Calculated properties

* IrPd3 intermetallic (I4/mmm): DFT (LDA) (remark: doubtful: it includes the strain energy of another functional's geometry) energy of formation 0.15 eV/atom
* Rb2AlF6 (rubidium aluminum fluoride) (P-3m1): DFT-r2SCAN energy of formation -3.09 eV/atom
* Li3PSe4 (Pmn21): DFT (LDA) (remark: doubtful: it includes the strain energy of another functional's geometry) energy of formation -0.75 eV/atom
* Sr2Ag3AuAl6 (P-6m2): MS-PBEl energy of formation -0.39 eV/atom
* ordered Ba0.5Sr0.5Ni2 (Immm): DFT-r2SCAN energy of formation 0.11 eV/atom
* Na2GeClBr3 (Immm): BEEF-vdW energy of formation -1.23 eV/atom
* Zr4CuGaC2 (P-6m2): rMS-RPBEl (remark: doubtful: it includes the strain energy of another functional's geometry) energy of formation -0.62 eV/atom
* FeSi2 (iron silicide) (P4_2/mnm): DFT-HSE06 energy of formation 0.18 eV/atom; vs experiment: FeSi2 (β-lebeauite, Cmce): formation enthalpy = -19.4 kcal/mol (298 K)
* ScTi2Si2 (P4/mbm): r2SCAN+SOC energy of formation -0.72 eV/atom
* HfNb3C4 (hafnium niobium carbide) (Pm-3m): SevenNet-0 (machine-learned potential) energy of formation -0.67 eV/atom
* Mg2GeZnO4 (Pmm2): RPA@r2SCAN (remark: doubtful: it includes the strain energy of another functional's geometry) energy of formation -2.00 eV/atom
* K3AgZn2Se4 (potassium silver zinc selenide) (Cm): r2SCAN+rVV10+SOC energy of formation -0.95 eV/atom